Crystal, Space group, Method, Electronic DOS in a window of about ±0.2 eV centered on the Fermi energy [states/eV per atom], Average v_F [10⁵ m/s]
NbAg₃, "Fm3̄m, #225", HSE06, 0.299, 5.235